Simulation summary

At the GGA-PBE level, substitutional vanadium on the tungsten site (site 1 of 3) in ordered WSe₁.₅Te₀.₅ [Cm] (site fraction 1/8) shows a calculated largest eigenvalue gap in the neighborhood of the Fermi level of 0.751 eV and a calculated HOMO-LUMO energy gap ΔE_HL of 0.000 eV.